PET-OMat-S (machine-learned potential) predicts that orthorhombic NbTaAsP (No. 44) has a lowest zone-centre optic mode frequency (negative when imaginary) of 135.0 cm-1. PET-OMat-S (machine-learned potential) gives monoclinic Cu<sub>2</sub>Co (No. 12) a lowest zone-centre optic mode frequency (negative when imaginary) of 120.6 cm-1. PET-OMat-S (machine-learned potential) predicts that Bi3SbS2Te4 (Cm) (remark: doubtful: it relaxed to a cell whose proportions differ from the given one's by over 8%) has a lowest zone-centre optic mode frequency (negative when imaginary) of 29.78 cm-1. MACE-MPA-0 (machine-learned potential) predicts that FeCo6 (R-3m) has a lowest zone-centre optic mode frequency (negative when imaginary) of 54.43 cm-1.